DFT results

compound; symmetry; method; result
Cs3KSc4Te8; Imm2; r2SCAN meta-GGA; mean bond length at the K site for 6-fold coordination 3.627 Å
ordered Rb0.5K3.5HClBr2; No. 8; HSE06 hybrid DFT; "mean bond length at the K site for 6-fold coordination 3.217 Å; mean bond length at the Rb site for 6-fold coordination 3.277 Å"